Formula  Symmetry  Case  Method  Remark  Result
monoclinic In₃AlAs₄  Pm, monoclinic  neutral aluminum vacancy (site 1 of 2), 32-atom cell, chemical potentials of the pure elements  HSE  doubtful: it includes the strain energy of another functional's geometry  ΔEf 4.72 eV
rhombohedral Mg₄Au₂Zn  R3̄m, rhombohedral  neutral gold vacancy, 28 atoms per supercell  r²SCAN+D3(BJ)  -  density of states N(E) averaged over approximately EF ± 0.4 eV 0.307 states/eV per atom